Simulation summary

Cl on the As site in zinc-blende GaAs (#216) (charge +1, spin 1/2, about C3v symmetry, nucleus: As with 4 Ga at 2.45 Å, 6.16 Å from the atom with the most spin, mean of 3 alike) was studied in PBEsol on HSE06 geometries (remark: this charge is never the stable one), where its ⁷⁵As nuclear quadrupole coupling constant equals 1.23 MHz and its N↑ − N↓ in the atom's Voronoi cell equals 0.019 electrons.